Crystal  Symmetry  Functional  Result
InGa2P3  Imm2  DD-r²SCANH with spin-orbit coupling  calculated band gap Eg 2.2 eV
La3OZn  Cmcm, #63  r²SCAN+rVV10  magnetic moment per atom 0.0 μB/atom
AuLaO2  P6_3/mmc, #194  r2SCAN  mass density 7.88 g cm⁻³; energy relative to competing phases 60 meV/atom; cohesive energy per atom 5.61 eV atom⁻¹
Ca3Ag3SiP2  P-62m  isotropic Eliashberg theory in r²SCAN  Tc (iso. Eliashberg, r2SCAN, incl. any SOC correction) 0.0 K
L10 MnGa  P4/mmm  r2SCAN  root-mean-square band velocity at EF 4.72 10⁵ m/s; Drude plasma frequency for E ∥ a 3.12 eV; b-axis plasma frequency 3.12 eV; c-axis plasma frequency 4.57 eV
Ca2Pd6Be  Fm-3m  isotropic Eliashberg theory in r²SCAN  Tc (iso. Eliashberg, r2SCAN, incl. any SOC correction) 0.0 K
Mn2O5V  C2/c, #15  r²SCAN+U  B0 113 GPa
CuInTi2  I4/mmm, #139  r2SCAN  calculated band gap Eg 0.0 eV
Sc3NS3  Pnma  r2SCAN  r2SCAN phonon thermal conductivity in the a direction at 300 K from Boltzmann transport theory 2.10 W m-1 K-1; lattice thermal conductivity along the b axis at 300 K (BTE, r2SCAN) 5.91 W m-1 K-1; lattice thermal conductivity along [001] at 300 K obtained by solving the BTE with r2SCAN force constants 2.24 W m-1 K-1; Λ50 at 300 K (phonon BTE, r2SCAN) 11.9 nm; directionally averaged lattice thermal conductivity κl at 300 K for a monoisotopic composition (Peierls–Boltzmann equation, r2SCAN) 3.43 W m-1 K-1; four-phonon scattering fraction for heat-carrying modes at 300 K from the Boltzmann transport equation with r2SCAN 6.6 %
P4Se5  P2_1, #4  DD-RSH-CAM with spin-orbit coupling  calculated Eg^dir − Eg (DD-RSH-CAM) 0.06 eV
Ag2CaTe2  P-3m1, #164  HSE06  calculated band gap Eg 1.8 eV
O5Ti2V  C2/c, #15  r²SCAN+U  largest atom-resolved magnetic moment 2.02 Bohr magnetons; Js 0.00 T; energy gain of the FM state over the most stable alternative spin configuration -4 meV per magnetic atom